Ti6Sn2S (space group #189) / r²SCAN / Ti 3d contribution to N(EF) in states per eV per Ti atom 1.02 / Sn 5s contribution to N(EF) in states per eV per Sn atom 0.007 / Sn 5p contribution to N(EF) in states per eV per Sn atom 0.13 / S 3p contribution to N(EF) in states per eV per S atom 0.027
LiBaNpTe3 (space group #63) / r2SCAN+rVV10 / magnitude of the spin contribution to the neptunium magnetic moment in the presence of SOC 3.70 μ_B
SmTbNBr3 (space group #12) / HSE06 (remark: 4f levels left out) / calculated smallest direct gap 3.28 eV
BaSrMgAsP (space group #36) / r2SCAN with spin–orbit coupling / valence-band spin-orbit splitting ΔSO 0.17 eV / hole-band spin splitting 22 meV / valence-band linear Rashba/Dresselhaus spin-splitting coefficient 0.54 eV Å / conduction-band spin splitting Δc 0.00 meV